When TbPtSn (Pnma) is calculated with r2SCAN, the superconducting temperature at other mu star without 4f moments (0.10) is 0.93 K and the superconducting temperature at other mu star without 4f moments (0.16) is 0.23 K.

We ran r2SCAN on TmPt2Sn (P63/mmc) and found that its superconducting temperature at other mu star without 4f moments (0.10) is 0.00 K and its superconducting temperature at other mu star without 4f moments (0.16) is 0.00 K.

When Nd2RhSi3 (P6/mmm) is calculated with r2SCAN, the superconducting temperature at other mu star without 4f moments (0.10) is 1.8 K and the superconducting temperature at other mu star without 4f moments (0.16) is 0.46 K.

When intermetallic PrZn₂Al₂ (I4/mmm) is calculated with r2SCAN, the superconducting temperature at other mu star without 4f moments (0.10) is 0.00 K and the superconducting temperature at other mu star without 4f moments (0.16) is 0.00 K.

When Nd₅Sb₃ (neodymium antimonide) (P6₃/mcm) is calculated with r2SCAN, the superconducting temperature at other mu star without 4f moments (0.10) is 0.75 K and the superconducting temperature at other mu star without 4f moments (0.16) is 0.14 K.

When intermetallic NdMgPt (P6̄2m) is calculated with r2SCAN, the superconducting temperature at other mu star without 4f moments (0.10) is 4.7 K and the superconducting temperature at other mu star without 4f moments (0.16) is 2.6 K.

We ran r2SCAN on LiSmCu2P2 (P-3m1) and found that its superconducting temperature at other mu star without 4f moments (0.10) is 0.00 K and its superconducting temperature at other mu star without 4f moments (0.16) is 0.00 K.

When Tb4MgIr (F-43m) is calculated with r2SCAN, the superconducting temperature at other mu star without 4f moments (0.10) is 1.1 K and the superconducting temperature at other mu star without 4f moments (0.16) is 0.35 K.

When NdAg2Si2 (I4/mmm) is calculated with r2SCAN, the superconducting temperature at other mu star without 4f moments (0.10) is 0.00 K and the superconducting temperature at other mu star without 4f moments (0.16) is 0.00 K.

We ran r2SCAN on intermetallic NdCoAl₄ (Pmma) and found that its superconducting temperature at other mu star without 4f moments (0.10) is 0.00 K and its superconducting temperature at other mu star without 4f moments (0.16) is 0.00 K.

When intermetallic HoRuGa₃ (Pm3̄m) is calculated with r2SCAN, the superconducting temperature at other mu star without 4f moments (0.10) is 0.62 K and the superconducting temperature at other mu star without 4f moments (0.16) is 0.00 K.